First-principles data

crystal; system; theory; result
one C atom on free-standing pristine monolayer 1H-MoS2; where it lands; r2SCAN+rVV10; "distance to the membrane center plane 1.51 Å; Bader net charge Q_C -0.57 e; local magnetic moment of C (PAW sphere) 0.01 Bohr magnetons; nearest-neighbor distance from guest C to sheet S 1.79 Å; nearest-neighbor distance from guest C to sheet Mo 2.07 Å; largest shift in position of a sheet atom 0.60 Å"
one Na atom on free-standing pristine monolayer 1H-WSe2, at 2% biaxial tension; at the transition state for passing through; r2SCAN+rVV10; "atom-to-midplane distance of the sheet 0.20 Å; Bader effective charge of Na, positive for electron loss 0.78 e; m_Hirshfeld(Na) 0.01 Bohr magnetons; spin moment of the whole cell (N↑ − N↓) 1 Bohr magnetons; minimum Na–W distance 2.45 Å; minimum Na–Se distance 2.46 Å"